Simulation summary

With HSE06 ΔSCF on r2SCAN+rVV10 geometries, we obtain for an O atom (in CH4AlO; bonded to H and Al; accepting an H bond from O) of the adsorbed product of the step O-AlMe2* + H2O → O-AlMe(OH)* + CH4 (earlier: AlMe3 monomer binds at O-H and loses Me as CH4) on α-cristobalite SiO2(101) slab with single (Q3) silanols at a coverage of 4.9 nm⁻² (adsorption density 0.61 nm⁻²) (remark: its lab check passed, but had no case like this; the product may have lower forms) an O 1s core-level binding energy (CLBE, from the surface's pre-adsorption vacuum level, aligned to one measured peak) of 537.66 eV and a XPS chemical shift of O 1s from the substrate component of -0.29 eV.
With HSE06 ΔSCF on r2SCAN+rVV10 geometries, we obtain for a surface O atom (bonded to 2 Al; accepting an H bond from N; 2.4 Å below the adsorbate-free surface's top heavy atom) beside reacted Mo(NMe2)4 (turned into C8H25MoN4 (with H from the slab, on O)) on amorphous Al2O3 with a surface OH density of 7.2 nm⁻² (adsorption density 0.90 nm⁻²) (remark: its lab check passed, but had no case like this; one small patch, and a learned potential made the glass; the surface is metastable, as it has a lower form; other products may be lower) an O 1s core-level binding energy (CLBE, from the surface's pre-adsorption vacuum level, aligned to one measured peak) of 535.30 eV and a XPS chemical shift of O 1s from the substrate component of -0.69 eV.
Calculations on a surface O atom (bonded to 2 Hf, and to Si of the adsorbate; 0.5 Å below the adsorbate-free surface's top heavy atom) beside reacted Si2Cl6 (split into Cl5Si2 (on Hf and O) and Cl (on Hf)) on hydroxylated m-HfO2(-111) slab with 2.3 singly coordinated and 2.3 bridge-bonded OH groups per nm² of surface (adsorption density 0.76 nm⁻²) with PBEsol ΔSCF on r2SCAN+rVV10 geometries (remark: its lab check passed, but had no case like this; other products may be lower) yield an O 1s core-level binding energy (CLBE, from the surface's pre-adsorption vacuum level, aligned to one measured peak) of 536.33 eV and a XPS chemical shift of O 1s from the substrate component of 0.99 eV.